- Rb2CsIrO6 (Fm-3m): SCAN0 theoretical E_g 2.22 eV
- MoPtAl2 (P4/mmm): MS2 theoretical E_g 0.00 eV